{"formula": "atomic F overlayer on W(110)", "case": "10.5 F atoms per nm²", "xc": "RPBE on rescaled rev-vdW-DF2 geometries", "remark": "the same calculation in rev-vdW-DF2 missed its lab check on pure metals", "average adsorption energy per F atom relative to HF(g) − ½ H2(g), negative if exothermic [eV]": -0.91}